Computed values

crystal & symmetry & case & theory & Na–Ga nearest-neighbour bond length for charge +1 [angstrom] \\
\hline
Ga3AlP4 & P-43m & interstitial Na, an ordered alloy & DD-RSH-CAM & 2.56 \\